First-principles data

Crystal  Symmetry  System  Theory  Vacuum work function [eV]
ZnCuBa$_2$  No. 160  (11$\bar{2}$0) facet, slab thickness = 6.7 Å  PBEsol  2.56
Fe$_3$RuTi$_4$  No. 123  (1 1 0) facet, slab thickness = 4.2 Å  HSE06  4.26